DFT results

r²SCAN run on SrMn2O4 [C2/c], neutral oxygen vacancy (VO) (site 2 of 2), 28-atom cell, from the pure elements (remark: doubtful: it includes the strain energy of another functional's geometry) finished: E_f = 4.00 eV
GGA-PBEsol run on HfTi2N3 [P-3m1], Sn substituting for Ti, 1 in 8 finished: DOS near E_F (about ±0.4 eV) = 0.398 states/eV per atom